Calculated properties

Hg2Cd3S2Te3 (Imm2) was studied in LDA, where its volume per atom equals 30 Å^3/atom.